Simulation summary

HSE06 run on AgCuInGaSe4 [I-4], +1% biaxial strain in the (100) plane finished: theoretical smallest direct gap = 1.058 eV, energy relative to the unstrained cell = 0.912 meV/atom, mean in-plane stress, positive in tension = 0.618 GPa
PBEsol run on YNbSe4 [I41/a, no. 88], at 4 gigapascals finished: theoretical smallest direct gap = 0.224 eV
B3PW91 run on La2YScO6 [P-6m2, no. 187], -1% uniaxial deformation along [0001] finished: theoretical smallest direct gap = 3.414 eV
PBEsol+D3(BJ) run on C18H12N4 [P-1], at 0.5 GPa finished: theoretical smallest direct gap = 1.553 eV
r2SCAN+rVV10 run on C18H10Cl2 [P-1, no. 2], at 4 gigapascals finished: theoretical smallest direct gap = 1.004 eV
PBEsol run on CdZn7O8 [P3m1, no. 156] finished: theoretical smallest direct gap = 0.162 eV
HSE06+D3(BJ) run on C3H5N3O8 [Cmc21, no. 36], at 8 gigapascals finished: theoretical smallest direct gap = 5.455 eV
HSEsol run on CsKSn2As2 [P3m1, no. 156] finished: theoretical smallest direct gap = 0.637 eV, hole mass (harmonic mean over directions) = 0.292 m_e
HLE17 run on Be3Zn3S4Te2 [P3m1, no. 156] finished: theoretical smallest direct gap = 2.212 eV
PBEsol run on Mg2SiGeO6 [P1, no. 1], +0.75% uniaxial deformation along [001] (remark: doubtful: it relaxed to a cell whose proportions differ from the given one's by over 8%) finished: theoretical smallest direct gap = 0.696 eV
HISS run on Cu4PbSiS4Se2 [Cm, no. 8] (remark: doubtful) finished: theoretical smallest direct gap = 0.280 eV
HSE06+D3 run on InGa2TeSe2 [P3m1, no. 156], at 2 gigapascals finished: theoretical smallest direct gap = 0.927 eV
r2SCAN+D3(BJ)-ATM run on C10H8As3O6Ta [C2, no. 5] finished: theoretical smallest direct gap = 1.883 eV
HSE06 run on Mg4ZnS5 [R3m, no. 160], +0.75% uniaxial deformation along [11-20] finished: theoretical smallest direct gap = 3.866 eV, energy relative to the unstrained cell = 0.227 meV/atom, uniaxial stress, positive in tension = 0.474 GPa
MS2 run on MgPb3Se2Te2 [R3m, no. 160], -1% (10-10) biaxial strain finished: theoretical smallest direct gap = 0.727 eV
r2SCAN run on MgHfO3 (magnesium hafnate) [P4mm, no. 99] finished: theoretical smallest direct gap = 3.001 eV
HSE06 run on CsRbV2N4 [F-43m, no. 216] finished: theoretical smallest direct gap = 1.293 eV
GAM run on In4GaP4Sb [Imm2, no. 44] (remark: doubtful: the gap is so narrow that the bands may be crossed or inverted) finished: theoretical smallest direct gap = 0.089 eV
DD-RSH-CAM run on rock-salt gallium nitride, +0.75% (110) biaxial strain finished: theoretical smallest direct gap = 4.074 eV [measured: unstrained GaN (2H, P63mc): band gap 3.39 eV (direct)]
HSE06 run on 4H-silicon carbide [P63mc, no. 186], P63mc symmetry prior to optimization finished: theoretical smallest direct gap = 4.377 eV [measured: SiC (3C, F-43m): smallest direct gap 6.0 eV (298 K)]
HSE06 run on Sn5S2Se2Te [R3m] finished: theoretical smallest direct gap = 0.330 eV
r2SCAN run on CsBe4As3 [P4/mmm, no. 123], uniaxial strain ∥ [001]: +3%, transverse dimensions constant finished: theoretical smallest direct gap = 1.204 eV
r2SCAN run on Pb3Cd2S3Te2 [R3m, no. 160], +3% uniaxial deformation along [1-100] finished: theoretical smallest direct gap = 1.314 eV
evGW0@PBEsol run on Cs2InBiBr6 [Fm-3m], +2% biaxial strain in the (001) plane finished: theoretical smallest direct gap = 1.933 eV